Simulation summary

We ran rev-vdW-DF2 on CH3CHCH2 adsorbed on Cu(111) and found that its d_min(C–Cu), adsorbate C to surface Cu is 2.30 angstrom, its largest C-H bond length inside the adsorbate is 1.10 angstrom and its largest C-C bond length inside the adsorbate is 1.50 angstrom.